Simulation summary

| compound | symmetry | system | method | remark | result |
|---|---|---|---|---|---|
| Si(110), with one H on each top Si atom, then modified (added HF: 1.6 per nm²) | - | recoil ejection of F from the surface, kick along the outward normal to the F atom, which has 1 F-Si bond to the surface and is outermost, 1.25 nm² cell at 0 K | r2SCAN molecular dynamics | this method missed its lab check on differences between elements' cohesive energies; may be off, as the trajectory didn't conserve energy well; from the kinematics of one elastic head-on hit from behind, so not a sputtering threshold | He ion energy required to give the threshold recoil in a head-on elastic collision 8.92 eV; Ne ion energy required to give the threshold recoil in a head-on elastic collision 5.13 eV; Ar ion energy required to give the threshold recoil in a head-on elastic collision 5.87 eV; Kr ion energy required to give the threshold recoil in a head-on elastic collision 8.51 eV; Xe ion energy required to give the threshold recoil in a head-on elastic collision 11.6 eV; minimum incident electron energy to transfer the threshold recoil energy 42.6 keV |
| ZnO | - | Rh_Zn, charge +1, spin 1, about C3v symmetry, nucleus: Zn with 4 O at 1.94 to 2.01 Å, 2.99 Å from the atom with the most spin, mean of 3 alike | r2SCAN on HSE06 geometries | - | ⁶⁷Zn quadrupolar coupling constant CQ 20.2 MHz; net spin within the atom's Voronoi cell -0.001 electrons |
| the gas-phase oxygen transfer Rh(MeCp) + N2O → RhO(MeCp) + N2 | - | - | transition-state theory with Eckart tunneling on r2SCAN-D4//ωB97X-D3(BJ) | the same calculation in ωB97M-V missed its lab check on rates; needs a change of spin, so may be far slower; overstated, as the saddle lies below the reactants; a far lower saddle may exist | triplet-channel log₁₀[k∞(100 °C)/(cm³ molecule⁻¹ s⁻¹)] -9.4; triplet-channel log₁₀[k∞(200 °C)/(cm³ molecule⁻¹ s⁻¹)] -9.4; triplet-channel log₁₀[k∞(300 °C)/(cm³ molecule⁻¹ s⁻¹)] -9.3; triplet-channel log₁₀[k∞(400 °C)/(cm³ molecule⁻¹ s⁻¹)] -9.3 |
| ZnSe (F-43m) with Br on 3.12% of the Se sites (6.9×10²⁰ cm⁻³) | - | periodic array of neutral dopants, at the undoped r2SCAN lattice, no spin-orbit coupling | TASK on r2SCAN geometries | the same calculation in HSE06 missed its lab check | calculated energy gap change due to doping, between the band edges of host character -0.026 eV |
| additional N adatom on Al/Sc-terminated Al3Sc(111) already covered with 12.1 N per nm² | - | cell cross-section 1.16 nm^2 | RPBE//rev-vdW-DF2 | the same calculation in rev-vdW-DF2 missed its lab check on clean surfaces; the surface itself rearranges; the layer rearranges into a lower form than its reference; the layer has a lower arrangement that the search missed; may include a further rebuilding of the surface | reaction energy of formation from gaseous NH3 and gaseous H2 -1.18 eV; ΔE_ads relative to the clean surface (positive = weaker adsorption) -1.27 eV |
| monoclinic HfO2 | P21/c | (Sc_Hf + Va_O) complex, O site with Hf coordination number 3 and average bond distance 2.08 Å, supercell moment 1 μB for charge +2, 0 μB for charge +1 | DD-r2SCAN | such values missed their lab check | vertical transition energy for radiative electron capture, initial charge state +2 4.32 eV |
| AlInS3 quintuple layer of α-In2Se3 type (S-In-S-Al-S from the top) | - | centred-middle-anion AbCaB stacking, both metals sixfold, clamped to the polar lattice, referenced to the polar form with its fourfold metal below | DFT (r2SCAN) | not checked against measurements | energy relative to the polar form 410.83 meV per 5-atom cell |
| a-SiO2 terminated by OH at an areal density of 4.1 nm⁻² | - | band of the rock of CH2 bonded to C and N (mixed with the rock of CH3 bonded to C; 2 modes per cell) at the reacting site after the step O-H* + SiMe3(NEt2) → O-SiMe2(NEt2)* + CH4, supercell cross-section 1.5 nm² | r2SCAN+rVV10 | such values missed their lab check in r2SCAN+rVV10; one small patch, and a learned potential made the glass; the product may have lower forms | harmonic vibrational frequency (intensity-weighted average) 787 cm⁻¹; harmonic frequency with H replaced by D 587 cm⁻¹ |